When the (001) facet of Bi1 Ca2 (No. 139) is calculated with r²SCAN+rVV10, the ionization energy is 2.8 eV.
When the (112) surface of KCa2LaF8 (I4/mmm) is calculated with r²SCAN, the ionization energy is 8.0 eV.
We ran r²SCAN+rVV10 on the (110) facet of zinc-blende magnesium selenide (No. 216) and found that its ionization energy is 6.5 eV.
We ran r²SCAN+rVV10 on the (010) surface of Li2ZnSnSe4 (Pc) and found that its ionization energy is 6.2 eV.